DFT results

non-crystalline SiO<sub>2</sub> with an areal fluorine density of 4.1 atoms nm⁻², HfCl4 adsorbed, 1.45 nm² supercell | r²SCAN+rVV10 (remark: not checked against measurements; one patch of a glass that a learned potential made; the slab has a lower form) | molecular ΔE<sub>ads</sub> (negative for binding): -0.62 eV
amorphous Si<sub>3</sub>N<sub>4</sub> surface with 4.3 NH<sub>2</sub> nm⁻² and 4.3 NH nm⁻², Mo(CO)6 adsorbed on a full inhibitor layer of butylamine (bound by BuNH2 → C4H11N*; 1.7 per nm²), 1.16 nm² supercell | rev-vdW-DF2//r²SCAN+rVV10 (remark: not checked against measurements; one patch of a glass that a learned potential made; the slab has a lower form) | molecular ΔE<sub>ads</sub> (negative for binding): -0.47 eV
clean (110) surface of tungsten, MoCl5 adsorbed on a full inhibitor layer of benzaldehyde (bound by benzaldehyde → C7H5O* + ½ H2; 2.0 per nm²), less one molecule per cell,, 1.48 nm² supercell | rev-vdW-DF2//r²SCAN+rVV10 (remark: not checked against measurements) | molecular ΔE<sub>ads</sub> (negative for binding): -6.18 eV
clean (0001) surface of ruthenium, tetrakis(dimethylamido)hafnium adsorbed on a full inhibitor layer of 1-hexyne (bound by BuCCH → C6H9* + ½ H2; 6.3 per nm²), 1.57 nm² supercell | r²SCAN+rVV10 (remark: not checked against measurements) | molecular ΔE<sub>ads</sub> (negative for binding): -0.64 eV
non-crystalline Al<sub>2</sub>O<sub>3</sub> with 7.2 surface OH groups per square nanometer, bis(ethylbenzene)molybdenum adsorbed on a full inhibitor layer of (dimethylamino)trimethylsilane (bound by SiMe3(NMe2) + H* → SiC3H9* + C2H7N; 2.7 per nm²), 1.11 nm² supercell | r²SCAN+rVV10 (remark: not checked against measurements; crowded by its periodic images; one patch of a glass that a learned potential made; the slab has a lower form) | molecular ΔE<sub>ads</sub> (negative for binding): -0.84 eV